First-principles data

Formula, Space group, Theory, Calculated E_g (direct) [eV]
ordered Mg0.5Cd0.25Zn0.25O, P3m1, PBE, 1.035